First-principles data

- HfSi (space group Pnma), 0.2 at.% excess Si: PBEsol + transition-state theory with r²SCAN vibrations (remark: the same calculation in r2SCAN missed its lab check on diffusion in compounds; a lower path may exist) activation energy for net-transport (not tracer) diffusion of Hf along the a axis at 300 °C 4.59 eV, base-10 logarithm of the net-transport diffusion coefficient of hafnium along [100], as distinct from its tracer value, in cm²/s at 100 °C -65.6, base-10 logarithm of the net-transport diffusion coefficient of hafnium along [100], as distinct from its tracer value, in cm²/s at 300 °C -44.2, base-10 logarithm of the net-transport diffusion coefficient of hafnium along [100], as distinct from its tracer value, in cm²/s at 400 °C -38.1
- Hf2Si (space group I4/mcm, No. 140), off-stoichiometric, +0.2 at.% Si: RPBE + transition-state theory with r²SCAN vibrations (remark: the same calculation in r2SCAN missed its lab check on diffusion in compounds; a lower path may exist) activation energy for net-transport (non-tracer) diffusion of Hf in the basal plane at 300 °C 4.54 eV, log10 of the mass-transport (not tracer) diffusion coefficient of Hf in cm²/s at 100 °C in the basal plane -62.6, log10 of the mass-transport (not tracer) diffusion coefficient of Hf in cm²/s at 300 °C in the basal plane -41.3, log10 of the mass-transport (not tracer) diffusion coefficient of Hf in cm²/s at 400 °C in the basal plane -35.3
- HfAl (space group Cmcm), 0.2 at.% excess Hf: PBEsol + transition-state theory with r²SCAN vibrations (remark: the same calculation in r2SCAN missed its lab check on diffusion in compounds; a lower path may exist) E_a(Hf, ∥ c, 300 °C) for net transport, non-tracer 2.24 eV, log10 of the mass-transport (non-tracer) diffusion coefficient of Hf along the c axis in cm²/s at 100 °C -36.0, log10 of the mass-transport (non-tracer) diffusion coefficient of Hf along the c axis in cm²/s at 300 °C -25.4, log10 of the mass-transport (non-tracer) diffusion coefficient of Hf along the c axis in cm²/s at 400 °C -22.5
- HfSi2 (space group Cmcm, No. 63), off-stoichiometric, +0.2 at.% Si: r²SCAN + transition-state theory with r²SCAN vibrations (remark: this method missed its lab check on diffusion in compounds; a lower path may exist) E_a(Hf, ∥ c, 300 °C) for net transport, non-tracer 3.56 eV, log10 of the mass-transport (non-tracer) diffusion coefficient of Hf along the c axis in cm²/s at 100 °C -49.9, log10 of the mass-transport (non-tracer) diffusion coefficient of Hf along the c axis in cm²/s at 300 °C -33.1, log10 of the mass-transport (non-tracer) diffusion coefficient of Hf along the c axis in cm²/s at 400 °C -28.4, D_0 of Hf for net transport (not tracer), ∥ c 0.02 cm²/s, V_a of D_Hf parallel to the c-axis (net-transport diffusivity, not tracer) 1.12 atomic volumes